{"compound": "K2Li2HfTe4", "space_group": "C2/m", "method": "DFT (PBEsol)", "Debye temperature derived from elastic moduli [K]": 191.3}
{"compound": "Nb6AgPd3", "space_group": "Amm2", "method": "DFT (PBEsol)", "Debye temperature derived from elastic moduli [K]": 330.9}
{"compound": "orthorhombic BaCa2Sn4 intermetallic", "space_group": "Immm, orthorhombic", "method": "DFT (PBEsol)", "Debye temperature derived from elastic moduli [K]": 198.7}
{"compound": "orthorhombic YAgAl intermetallic", "space_group": "Imm2, orthorhombic", "method": "r2SCAN meta-GGA", "Debye temperature derived from elastic moduli [K]": 335.0}
{"compound": "monoclinic yttrium tin silicide Y2Sn3Si2", "space_group": "C2/m, monoclinic", "method": "DFT (PBEsol)", "Debye temperature derived from elastic moduli [K]": 242.2}
{"compound": "orthorhombic CuInSbSe4", "space_group": "Imma, orthorhombic", "method": "DFT (PBEsol)", "Debye temperature derived from elastic moduli [K]": 209.5}
{"compound": "Al3PO7", "space_group": "R3m", "method": "r2SCAN meta-GGA", "Debye temperature derived from elastic moduli [K]": 827.9}
{"compound": "orthorhombic InGa3PNSb2", "space_group": "Pmm2, orthorhombic", "method": "PET-OMAD-S (machine-learned potential)", "Debye temperature derived from elastic moduli [K]": 241.8}